DFT results

formula  symmetry  system  functional  remark  result  experiment
Ti₆FeRuRh₄  I4/mmm, No. 139  -  LDA  doubtful: it includes the strain energy of another functional's geometry  mixing energy relative to Ti₃FeRh₂ and Ti₃RuRh₂ in the P4/mmm structure 4.483 meV per atom  -
Ba2ZnSbO6  Fm-3m  -  HSE06  -  computed energy gap 0.00 eV  -
BaNbCuAs₂  I-4m2, No. 119  -  PBEsol  -  resistivity ρ at 300 K 112.3 μΩ·cm  -
Pt₂Zn₂Ga  P-3m1, No. 164  -  r2SCAN  -  basal-plane ρ_e-ph at 300 K 11.88 μΩ·cm; c-axis ρ_e-ph at 300 K 18.33 μΩ·cm; electron-phonon coupling constant λ 0.555; 300 K electron mean free path 7.600 nm  -
tantalum disilicide (TaSi₂)  P4/nmm, No. 129  same cell size and shape as TaGe₂  PBEsol  -  resistivity ρ at 300 K 38.7 μΩ·cm  unstrained TaSi2 (hexagonal, P6222): resistivity = 46.1 μΩ cm
MgYPd₄  F-43m, No. 216  -  PET-OMat-S (machine-learned potential)  -  compression modulus 119 GPa  -
Ca₃Cu₂Zn₂P₄  P-3m1, No. 164  -1.5% uniaxial strain parallel to [0001]  HSE06  -  computed direct gap E_g,dir 1.046 eV  -
MgSnSbBi  R3m, No. 160  -  PBEsol  -  compression modulus 33 GPa  -
NaLi₃Cl₂I₂  C2, No. 5  -  HSE06  -  computed energy gap 5.15 eV  -
BePb₃S₂Te₂  R3m, No. 160  -  HSEsol  -  volume per atom 32.2 Å³/atom  -
BeMg₂Zn₂Te₅  R3m, No. 160  +1.2% uniaxial strain parallel to [1-100]  r2SCAN  -  computed direct gap E_g,dir 2.101 eV  -
barium zincate (BaZnO₂)  Cmcm, No. 63  -1.5% (001) biaxial strain, out-of-plane dimension fixed  WC  -  computed direct gap E_g,dir 2.498 eV  -